Formula  Symmetry  Case  Method  Remark  Result
β-phase Si₃N₄ (0001) surface with areal densities of 6.0 NH₂/nm² and 6.0 NH/nm²  -  band of the scissor of NH2 bonded to Hf and Si (3 modes per cell) at the reacting site before the step N-HfCl3* + N2H4 → N-HfCl2(NHNH2)* + HCl (earlier: HfCl4 binds at N-H and loses Cl as HCl), lateral cell size 1.5 nm²  rev-vdW-DF2  such values missed their lab check in r2SCAN+rVV10  intensity-weighted band center in the harmonic approximation 1521 1/cm
In-Ga-Zn oxide (amorphous, 2:1:2 metal atomic ratio)  -  Zn atom (bonded to 4 O at 1.92 to 2.03 Å), pristine structure from quench run 6  r²SCAN with semicore states  such values missed their lab check; a learned potential made the glass  electric quadrupole interaction constant C_Q(⁶⁷Zn) -18.7 MHz
RuAl  Pm-3m  B on Al's site near Al on Ru's site  DFT (r2SCAN)  -  displacement of the B atom from the nearest ideal Al lattice site 0.36 Å
GaAs  F-43m  Ni substituting for Ga at the Ga-core 60° perfect dislocation, Burgers vector 1/2⟨110⟩, line along ⟨110⟩, glide plane (111), core structure: glide set, with a 5/7 ring and a single period, one defect per 16.0 Å of line  HSE06 on r²SCAN geometries  not checked against measurements; includes the potential of a charged line, which depends on the cell  charge transition level ε(0/-1) at the dislocation core, relative to the bulk VBM 0.67 eV
monoclinic HfO₂  P2₁/c  complex formed by substitutional Lu on the Hf site and the Li interstitial, charge +1, spin 1/2, about C1 symmetry, nucleus: O with 3 Hf at 2.04 to 2.17 Å, 2.72 Å from the atom with the most spin  hybrid DFT (HSE06)  -  atomic p spin population ρp (PAW sphere) 0.062 electrons
Si₀.₅Ge₀.₅(100)-2×1 with one H saturating the dangling bond of each dimer atom  -  etch step (*Si)GeF3 + HF(g) + H2O(g) → *SiH + GeF4(g) + H2O(g) (HF breaking the last Ge-Si back bond, with H2O as the proton's relay; once the site has reacted with 2 HF), scission of the 2.39 Å bond at the Ge with starting bonds Ge-F 1.73, 1.75, 1.75 Å and Ge-Si 2.39 Å, in-plane cell area 1.22 nm²  r²SCAN+rVV10  one random arrangement of the alloy  Ge-F distance at the transition state (a bond that the reaction forms) 1.83 Å; O-H distance at the transition state (a bond that the reaction forms) 1.00 Å; Si-H distance at the transition state (a bond that the reaction forms) 1.91 Å; fluorine–hydrogen separation in the transition state for the bond that breaks 1.61 Å; oxygen–hydrogen separation in the transition state for the bond that breaks 1.28 Å; germanium–silicon separation in the transition state for the bond that breaks 2.99 Å
Ni₂Al₃  P-3m1  Strukturbericht D513  DFT (r2SCAN)  -  QTAIM atomic charge of Ni at the site neighbouring 8 Al and 3 Ni -2.64 e; QTAIM atomic charge of Al at the site neighbouring 5 Ni and 6 Al 1.72 e; QTAIM atomic charge of Al at the site neighbouring 6 Ni and 6 Al 1.83 e
gaseous Co(CF3)(CO)4  -  name: tetracarbonyl(trifluoromethyl)cobalt  binary-encounter-Bethe (BEB) theory on Hartree-Fock orbitals with an ωB97M-V threshold  not checked against measurements; its ionization threshold is unsure  total electron impact ionisation cross-section at 70 eV 15.6 Å²; total electron impact ionisation cross-section at 100 eV 16.8 Å²; total electron impact ionisation cross-section at 200 eV 15.5 Å²; total electron impact ionisation cross-section at 500 eV 10.4 Å²; total electron impact ionisation cross-section at 1000 eV 6.64 Å²
4H-SiC  -  complex formed by substitutional B on the C site and substitutional S on the C site, 4H polytype, charge 0, spin 1/2, on the hexagonal site of C and the quasi-cubic site of C, about C1 symmetry, nucleus: C with 4 Si at 1.88 to 1.89 Å, 3.56 Å from the atom with the most spin  PBEsol on HSE06 geometries  probably depends on the cell's size  A_iso(¹³C) 30.9 MHz; ¹³C anisotropic hyperfine parameter b (A∥ = a + 2b) 0.12 MHz; Voronoi atomic spin population ρ 0.006 electrons
reaction NiCp(NO)* + H* → Ni(NO)* + CpH* on Al-terminated NiAl(100)  -  -  r²SCAN+rVV10//rev-vdW-DF2  this method puts whole depositions too far uphill; an adsorbate's ring lies on the surface, and has nearly left its metal  energy of reaction with all species adsorbed separately 0.03 eV
O vacancy with 2 added H atoms near the amorphous HfO₂/amorphous SiO₂ interface  -  d_int = 2.7 Å (in a-HfO₂, from interface #1)  HISS  one site in one model; not checked against measurements  binding energy of 2 H relative to free atoms (positive = bound), in charge state +1 before and after 4.22 eV; binding energy of 2 H relative to free atoms (positive = bound), in charge state 0 before and after 5.96 eV; Eb relative to 2 free H atoms (positive if bound), EF at the CBM of a-HfO₂ 7.58 eV
hydroxylated α-Al2O3(0001), with 15.3 bridging OH per nm²  -  ordered monolayer of the aminosilane C15H33NSi (O-H* + R-SiMe2(NMe2) → O-SiMe2R* + HNMe2, R = undec-10-enyl), 2.56 molecules per nm², 2 per cell  optB88-vdW on rev-vdW-DF2 geometries  not checked against measurements  energy change per molecule on reaction of the gas with the uncoated surface (negative if energy is released) -1.37 eV